{"formula": "reaction HCOOH* → HCO* + OH* on Ru(0001) precovered with 1.9 (EtCp) per nm²", "case": "1.59 nm² surface supercell", "xc": "rev-vdW-DF2", "remark": "not checked against measurements; an adsorbed state may be short-lived", "ΔEr (each adsorbed species calculated separately) [eV]": -0.37}
{"formula": "cyclo[CCCH2CH2CCHCHCH2]* + O* → cyclo[CCCH2CHCCHCHCH2]* + OH* on Rh(211)", "xc": "r²SCAN+rVV10//rev-vdW-DF2", "remark": "not checked against measurements; the slab's lower magnetic state isn't used", "ΔEr (each adsorbed species calculated separately) [eV]": -0.33}
{"formula": "hydroxylated m-ZrO2(-111) with 4.5 × 10¹⁴ bridging OH/cm²", "case": "reaction [C6H6N]* + MoCl5 → Cl* + [C6H6N]MoCl4 at a full inhibitor layer of aniline (bound by aniline + OH* → C6H6N* + H2O; 2.3 per nm²), less one molecule per cell,, 1.33 nm² surface unit cell", "xc": "HSE06-D3(BJ)//r²SCAN+rVV10", "remark": "not checked against measurements; in the adsorbed product the ligand only bridges to the surface; other bonds change too", "reaction energy before product desorption, relative to the separated reactants [eV]": -2.41}
{"formula": "clean Mo(110) surface", "case": "reaction Si(OH)(OtBu)3 → Si(OtBu)3* + OH* (Si(OH)(OtBu)3 = tris(tert-butoxy)(hydroxy)silane), 1.12 nm² surface unit cell", "xc": "r²SCAN+rVV10", "remark": "not checked against measurements", "adsorbed-product state energy with respect to the isolated reactants (with annealing of the surface) [eV]": -2.72}
{"formula": "W(110) clean surface", "case": "reaction MoO2Cl2 → MoO2Cl* + Cl* (dissociative adsorption), surface cell area 1.13 nm²", "xc": "RPBE//r²SCAN+rVV10", "remark": "not checked against measurements", "product energy referenced to the separated reactants [eV]": -2.99, "ΔE_rxn from the separated reactants to the product, at the most favourable site found [eV]": -3.38}
{"formula": "Ir(CH2CCH2)_ads → Ir_ads + CH2CCH2_ads on iridium (211)", "xc": "RPBE//rev-vdW-DF2", "remark": "this method puts whole depositions too far uphill", "ΔEr (each adsorbed species calculated separately) [eV]": 0.11}
{"formula": "bond scission in CH3NH2* yielding CH2NH2* + H* on Si-terminated HfSi(210) (axes chosen so that b < c < a)", "xc": "r²SCAN+rVV10//rev-vdW-DF2", "remark": "not checked against measurements", "ΔEr (each adsorbed species calculated separately) [eV]": 0.78}
{"formula": "bare Co(0001)", "case": "reaction [C4H9S]* + MoO2Cl2 → Cl* + [C4H9S]MoO2Cl at a full inhibitor layer of butanethiol (bound by BuSH → C4H9S* + ½ H2; 6.1 per nm²), 1.47 nm² cell", "xc": "optB88-vdW//r²SCAN+rVV10", "remark": "not checked against measurements", "reaction energy before product desorption, relative to the separated reactants [eV]": 0.96}
{"formula": "surface decomposition of Al(C2H5)3Cl* to Al(C2H5)3* + Cl* on the Al termination of Al3Ta(110)", "xc": "rev-vdW-DF2", "remark": "this method puts whole depositions too far uphill", "ΔEr (each adsorbed species calculated separately) [eV]": -0.29}
{"formula": "otherwise clean Ge(001)-2×1, with its top layer of Si", "case": "reaction H* + H* → H2(g) (recombinative desorption) at neighbouring atoms of two dimers in one row (Si-H and Si-H), 2.56 nm² cell", "xc": "rev-vdW-DF2//r²SCAN+rVV10", "remark": "not checked against measurements; a bare dimer is flat rather than buckled in some state; a state with two lone dangling bonds may have a lower, spin-polarized form", "net reaction energy to the desorbed, separated products [eV]": 1.42, "ΔE_rxn (adsorbed products, before desorption) [eV]": 1.82}
{"formula": "(101) surface of α-cristobalite SiO2 with 4.9 F/nm²", "case": "ligand transfer F* + Hacac → acac* + HF, which hands acac to a top Si atom (originally bonded to 3 O and 1 F), surface unit cell of 1.63 nm²", "xc": "r²SCAN+rVV10", "remark": "not checked against measurements; the product has a lower form", "overall reaction energy, separated reactants to separated products [eV]": 0.88, "energy change on desorption of the gaseous product [eV]": 0.55}
{"formula": "a-SiOCN containing 11 at.% H (Si40O40N18C10H14 cell)", "case": "reaction Si-O + NH3 → Si-NH2 + H-O of one molecule with one Si-O bond, single typical site: bond length 1.64 Å, Si under attack with 4 O neighbors, departing O with 2 Si neighbors and a bond angle of 114°", "xc": "r²SCAN on r²SCAN+rVV10 geometries", "remark": "the same calculation in r2SCAN+rVV10 missed its lab check on reaction energies; the glass is a bond-switching model", "ΔE_rxn (vs. free molecule + empty glass, negative = favourable) [eV]": 1.83}